Computed values

Q: What does MS-PBEl give for AlGeO3 (P-31m)?
A: The calculated direct band gap is 3.705 eV.